We ran PBE+D3(BJ) on Tl2Al2SSe3 (P3m1) and found that its ΔH_f is -0.40 eV atom⁻¹. We ran r²SCAN on Ru4Zn2SnGe (P4/mmm) (3 + 3 superlattice) and found that its mean atomic volume is 14.2 Å^3/atom.